Simulation summary

Compound, Symmetry, System, Method, Remark, ⁶⁷Zn HFC tensor eigenvalue of least magnitude [MHz], Intermediate-magnitude principal value of the ⁶⁷Zn hyperfine tensor [MHz], ⁶⁷Zn HFC tensor eigenvalue of greatest magnitude [MHz]
indium gallium zinc oxide (InGaZnO4), "P2/m, #10", "Li-for-Zn substitution neighboring a Zn antisite on the Ga site, Ga and Zn ordered in rows, charge +1, spin 3/2, about C1 symmetry, nucleus: Zn with 5 O at 1.94 to 2.20 Å, part of the defect, 5.18 Å from the atom with the most spin", HSE06, the isotropic part lacks core polarization, -8.16, -8.85, -8.98
rutile SnO2, P42/mnm, "Zn on Sn's site next to Zn on Sn's site, charge -3, spin 1/2, about Cs symmetry, nucleus: Zn with 6 O at 2.05 to 2.21 Å, part of the defect, 2.21 Å from the atom with the most spin", HSE06, the isotropic part lacks core polarization, -7.38, -7.45, -8.38
zinc oxide (ZnO), -, "Ag-for-Zn substitution neighboring H in an interstitial position, charge +1, spin 1/2, about Cs symmetry, nucleus: Zn with 4 O at 1.96 to 2.01 Å, 3.76 Å from the atom with the most spin", HSE06, sensitive to the k-mesh; the isotropic part lacks core polarization, -2.19, -5.24, -6.57